Q: What does r2SCAN+rVV10 give for Mn₃Rh₄Ge (Im3̄m, no. 229)?
A: The crystallographic density Dx is 9.84 g/cc, the energy relative to competing phases is 15 meV atom⁻¹, the cohesive energy is 5.24 eV atom⁻¹ and the D(EF) is 0.50 per eV per atom.

Task: estimate the DFT-r2SCAN result for Ba₃CaGeN₄ (P1̄, no. 2).
Answer: crystallographic density Dx 5.18 g/cc, energy relative to competing phases 63 meV atom⁻¹ and cohesive energy 4.19 eV atom⁻¹

When PtO (P42/mmc) is measured, the density is 14.1 g/cm³.
Task: estimate the DFT-r2SCAN result for PtO (Pmmm, no. 47).
Answer: crystallographic density Dx 13.25 g/cc, cohesive energy 4.63 eV atom⁻¹ and D(EF) 0.496 per eV per atom

Task: estimate the DFT-r2SCAN result for ZnFe₂S₄ (Pc, no. 7).
Answer: crystallographic density Dx 3.47 g/cc, energy relative to competing phases 52 meV atom⁻¹ and cohesive energy 3.85 eV atom⁻¹

Task: estimate the r2SCAN+rVV10 result for La₂V₅Sb₃ (Amm2, no. 38).
Answer: crystallographic density Dx 6.51 g/cc, energy relative to competing phases 202 meV atom⁻¹, cohesive energy 4.68 eV atom⁻¹ and D(EF) 0.61 per eV per atom

Task: estimate the DFT-r2SCAN result for Cr₇N (P1̄, no. 2).
Answer: crystallographic density Dx 6.32 g/cc, energy relative to competing phases 138 meV atom⁻¹, cohesive energy 3.73 eV atom⁻¹ and D(EF) 0.24 per eV per atom

Q: What does DFT-r2SCAN give for TiTaFe2 (Fm-3m)?
A: The crystallographic density Dx is 10.29 g/cc, the energy relative to competing phases is 29 meV atom⁻¹, the cohesive energy is 5.63 eV atom⁻¹ and the D(EF) is 0.51 per eV per atom.

Q: What does DFT-r2SCAN give for InWO₃ (C2/c, no. 15)?
A: The crystallographic density Dx is 8.44 g/cc, the energy relative to competing phases is 53 meV atom⁻¹ and the cohesive energy is 5.61 eV atom⁻¹.

Q: What does DFT-r2SCAN give for W₅Si₂ (P4/nmm, no. 129)?
A: The crystallographic density Dx is 15.61 g/cc, the energy relative to competing phases is 2 meV atom⁻¹, the cohesive energy is 7.16 eV atom⁻¹ and the D(EF) is 0.27 per eV per atom.

Task: estimate the DFT-r2SCAN result for CoPd₃As₂ (P6̄2m, no. 189).
Answer: crystallographic density Dx 10.08 g/cc, energy relative to competing phases 51 meV atom⁻¹, cohesive energy 4.07 eV atom⁻¹ and D(EF) 0.45 per eV per atom

Task: estimate the DFT-r2SCAN result for Cu2RuO4 (P2/m).
Answer: crystallographic density Dx 6.46 g/cc, energy relative to competing phases 42 meV atom⁻¹, cohesive energy 4.55 eV atom⁻¹ and D(EF) 0.19 per eV per atom

Task: estimate the r2SCAN+rVV10 result for Mg₅CBi₂ (C2/m, no. 12).
Answer: crystallographic density Dx 5.49 g/cc, energy relative to competing phases 38 meV atom⁻¹ and cohesive energy 2.89 eV atom⁻¹